First-principles data

Within DFT-r2SCAN, trigonal Hf2Mo3N6W (space group P3m1) (under uniaxial strain of +1.6% in the [0001] direction, other dimensions fixed) is found to have a calculated bandgap of 0.00 eV.

Within rigid-ion Morse (force field), rutile tin dioxide (space group P4_2/mnm) (initial structure: Imma) is found to have an energy relative to the rutile phase of 0.000 meV atom⁻¹.